Calculated properties

| compound | case | functional | remark | result |
|---|---|---|---|---|
| a-SiO<sub>2</sub> with 4.1 surface OH sites per nm² | etch step (*O)SiF3 + H2(g) → *OH + SiHF3(g) (H2 breaking the last Si-O back bond; once the site has reacted with 2 HF), reaction site: Si, initial bonds to F: 1.56, 1.57 and 1.57 Å, to O: 1.60 Å, bond broken: 1.60 Å, cell area: 1.45 nm² | transition-state theory on HSE06-D3(BJ)//r2SCAN+rVV10 with a ωB97M-V cluster correction | r2SCAN+rVV10 missed its lab check on barriers; one patch of a glass that a learned potential made; one site of one small amorphous model; the surface is metastable, as it has a lower form | log₁₀ of the barrier-crossing rate (s⁻¹ per free site) from the gas phase at 25 °C and 1 Torr -38.4; log₁₀ of the barrier-crossing rate (s⁻¹ per free site) from the gas phase at 250 °C and 1 Torr -20.3; log₁₀ of the barrier-crossing rate (s⁻¹ per free site) from the gas phase at 600 °C and 1 Torr -10.7 |
| unpassivated, adsorbate-free Si(001) surface, 2×1 | reaction PH3(g) → PH2* + H* (dissociative adsorption; PH2 goes to the Si atom and H to the Sb atom) at the two atoms of one dimer (bare Si and bare Sb), surface cell area 2.36 nm² | transition-state theory on HSE06-D3(BJ)//r2SCAN+rVV10 | r2SCAN+rVV10 missed its lab check on barriers; its electronic state is in doubt | log10 r (r in s⁻¹ per free site), from the gas phase at 1 Torr and 400 °C 0.8; log10 r (r in s⁻¹ per free site), from the gas phase at 1 Torr and 600 °C 1.3; log10 r (r in s⁻¹ per free site), from the gas phase at 1 Torr and 800 °C 1.6; log10 r (r in s⁻¹ per free site), from the gas phase at 1 Torr and 1000 °C 1.8 |
| H-terminated Si(001)-(2×1) with rebonded SB steps | reaction GeH2(g) + H* → GeH3* (insertion in a surface bond) at a surface Si atom that is rebonded to a step, surface cell area 4.73 nm² | transition-state theory on ωB97M-V//r2SCAN+rVV10 | not checked against measurements | log10 r (r in s⁻¹ per free site), from the gas phase at 1 Torr and 600 °C 4.4; log10 r (r in s⁻¹ per free site), from the gas phase at 1 Torr and 800 °C 4.1; log10 r (r in s⁻¹ per free site), from the gas phase at 1 Torr and 1000 °C 3.9; lg(k/s⁻¹), adsorbed state → TS, at 400 °C 9.5; lg(k/s⁻¹), adsorbed state → TS, at 600 °C 10.3; lg(k/s⁻¹), adsorbed state → TS, at 800 °C 10.8 |
| strained Si<sub>0.5</sub>Ge<sub>0.5</sub>(001)-(2×1):H, lattice-matched in plane to Si (strain −2.0%) | reaction Ge2H6(g) + H* → GeH3* + GeH4(g) (exchange with a surface group; the molecule's Ge atom gives one of its own H atoms to the leaving group, and takes the surface's) at a surface Si atom, surface cell area 2.36 nm² | transition-state theory on ωB97M-V//r2SCAN+rVV10 | not checked against measurements; a lower path may exist; one random arrangement of the alloy | log10 r (r in s⁻¹ per free site), from the gas phase at 1 Torr and 400 °C -8.4; log10 r (r in s⁻¹ per free site), from the gas phase at 1 Torr and 600 °C -5.8; log10 r (r in s⁻¹ per free site), from the gas phase at 1 Torr and 800 °C -4.1; log10 r (r in s⁻¹ per free site), from the gas phase at 1 Torr and 1000 °C -2.9; lg(k/s⁻¹), adsorbed state → TS, at 400 °C -0.8; lg(k/s⁻¹), adsorbed state → TS, at 600 °C 2.4 |
| hydrogen-passivated Ge(100)-2×1 surface with one hydrogen atom on each dimer atom | etch step (*Ge)2(*GeH)GeH + CF2(g) → (*Ge)2GeH-CF2-*GeH (CF2 inserting into the Ge-Ge dimer bond), 1.28 nm² supercell | transition-state theory on RPBE//r2SCAN+rVV10 | r2SCAN+rVV10 missed its lab check on barriers | log₁₀ of the barrier-crossing rate (s⁻¹ per free site) from the gas phase at 25 °C and 1 Torr -13.9; log₁₀ of the barrier-crossing rate (s⁻¹ per free site) from the gas phase at 250 °C and 1 Torr -7.3; log₁₀ of the barrier-crossing rate (s⁻¹ per free site) from the gas phase at 600 °C and 1 Torr -3.7 |
| bare anatase TiO<sub>2</sub>(101) surface | etch step CHF3(g) → CHF2 (on 1 O and 1 Ti) + F (on 1 Ti) (CHF3 breaking its C-F bond), surface unit cell of 1.16 nm² | transition-state theory on r2SCAN+rVV10 | not checked against measurements | log10 r (r in s⁻¹ per free site) from the gas phase at 1 Torr, 25 °C -16.9; log10 r (r in s⁻¹ per free site) from the gas phase at 1 Torr, 250 °C -9.0; log10 r (r in s⁻¹ per free site) from the gas phase at 1 Torr, 600 °C -4.5; log10 of the rate coefficient in s⁻¹ for crossing the activation barrier from the adsorbed state, 25 °C -14.2; log10 of the rate coefficient in s⁻¹ for crossing the activation barrier from the adsorbed state, 250 °C -2.9; log10 of the rate coefficient in s⁻¹ for crossing the activation barrier from the adsorbed state, 600 °C 3.1 |
| m-ZrO<sub>2</sub>(-111) fluorinated to 18.0 F per nm² | ligand transfer F* + SiHCl(CH3)2 → Cl* + SiHF(CH3)2, which hands Cl to a top Zr atom (originally bonded to 5 F and 3 O), surface unit cell of 1.33 nm² | transition-state theory on ωB97M-V//r2SCAN+rVV10 | r2SCAN+rVV10 missed its lab check on barriers; a lower path may exist; the starting site has a lower form; the surface is metastable, as it has a lower form | log10 r (r in s⁻¹ per free site) from the gas phase at 1 Torr, 150 °C -11.4; log10 r (r in s⁻¹ per free site) from the gas phase at 1 Torr, 250 °C -9.1; log10 r (r in s⁻¹ per free site) from the gas phase at 1 Torr, 350 °C -7.6; log10 of the rate coefficient in s⁻¹ for crossing the activation barrier from the adsorbed state, 150 °C -6.5; log10 of the rate coefficient in s⁻¹ for crossing the activation barrier from the adsorbed state, 250 °C -2.9; log10 of the rate coefficient in s⁻¹ for crossing the activation barrier from the adsorbed state, 350 °C -0.5 |
| clean Si(001)-2×1 with one Ga atom just underneath the site | reaction SiH2Cl2(g) → SiHCl2* + H* (dissociative adsorption) at the two atoms of one dimer (bare Si and bare Si), surface cell area 2.36 nm² | transition-state theory on RPBE//r2SCAN+rVV10 | r2SCAN+rVV10 missed its lab check on barriers | log10 r (r in s⁻¹ per free site), from the gas phase at 1 Torr and 400 °C -2.3; log10 r (r in s⁻¹ per free site), from the gas phase at 1 Torr and 600 °C -1.4; log10 r (r in s⁻¹ per free site), from the gas phase at 1 Torr and 800 °C -0.8; log10 r (r in s⁻¹ per free site), from the gas phase at 1 Torr and 1000 °C -0.4 |
| (0001)-oriented β-Si<sub>3</sub>N<sub>4</sub> covered by NH<sub>2</sub> and NH species at respective areal densities of 6.0 and 6.0 per nm² | etch step (*N)2(*NH)Si(OH) + HF(g) → (*N)(*NH)SiF(OH) + *NH (HF breaking the Si-N back bond (to *N)), 1.50 nm² supercell | transition-state theory on HSE06-D3(BJ)//r2SCAN+rVV10 with a ωB97M-V cluster correction | r2SCAN+rVV10 missed its lab check on barriers; a higher saddle may lie on the way | log₁₀ of the barrier-crossing rate (s⁻¹ per free site) from the gas phase at 250 °C and 1 Torr -11.0; log₁₀ of the barrier-crossing rate (s⁻¹ per free site) from the gas phase at 600 °C and 1 Torr -5.6; log₁₀[k(25 °C)/s⁻¹] for reaction from the adsorbed complex -22.1; log₁₀[k(250 °C)/s⁻¹] for reaction from the adsorbed complex -7.3; log₁₀[k(600 °C)/s⁻¹] for reaction from the adsorbed complex 0.6 |
| AlN(10-10) with each surface Al terminated by one F and each surface N by one H | etch step *NH + HBr(g) → Br (on 1 Al) + *NH-H (HBr splitting its H-Br bond), 0.93 nm² supercell | transition-state theory on RPBE//r2SCAN+rVV10 | not checked against measurements | log₁₀ of the barrier-crossing rate (s⁻¹ per free site) from the gas phase at 25 °C and 1 Torr -41.7; log₁₀ of the barrier-crossing rate (s⁻¹ per free site) from the gas phase at 250 °C and 1 Torr -22.9; log₁₀ of the barrier-crossing rate (s⁻¹ per free site) from the gas phase at 600 °C and 1 Torr -12.8 |
| amorphous HfO<sub>2</sub> with 6.7 F/nm² | ligand transfer F* + Al(CH3)3 → CH3* + AlF(CH3)2, which hands CH3 to a top Hf atom (originally bonded to 5 F and 1 O), surface unit cell of 1.19 nm² | transition-state theory on ωB97M-V//r2SCAN+rVV10 | r2SCAN+rVV10 missed its lab check on barriers; a higher saddle may lie on the way; a lower path may exist; one patch of a glass that a learned potential made; the products lie above the transition state; the surface is metastable, as it has a lower form | log10 r (r in s⁻¹ per free site) from the gas phase at 1 Torr, 250 °C 4.5; log10 r (r in s⁻¹ per free site) from the gas phase at 1 Torr, 350 °C 3.5; log10 of the rate coefficient in s⁻¹ for crossing the activation barrier from the adsorbed state, 150 °C 6.1; log10 of the rate coefficient in s⁻¹ for crossing the activation barrier from the adsorbed state, 250 °C 7.2; log10 of the rate coefficient in s⁻¹ for crossing the activation barrier from the adsorbed state, 350 °C 7.9 |
| H-passivated GaN(0001), except at the reaction site | reaction NH3(g) + CH3* → NH2* + CH4(g) (exchange with a surface group; the molecule's H atom bonds to the surface group's C atom, and the rest of the molecule stays on the surface) at a surface Ga atom, 0.75 ML H coverage, H on an adjacent Ga, 1.05 nm² surface cell | transition-state theory on HSE06-D3(BJ)//r2SCAN+rVV10 | not checked against measurements | log10 r (r in s⁻¹ per free site), from the gas phase at 1 Torr and 700 °C 3.8; log10 r (r in s⁻¹ per free site), from the gas phase at 1 Torr and 900 °C 3.5; log10 r (r in s⁻¹ per free site), from the gas phase at 1 Torr and 1100 °C 3.3; lg(k/s⁻¹), adsorbed state → TS, at 700 °C 5.6; lg(k/s⁻¹), adsorbed state → TS, at 900 °C 6.8; lg(k/s⁻¹), adsorbed state → TS, at 1100 °C 7.8 |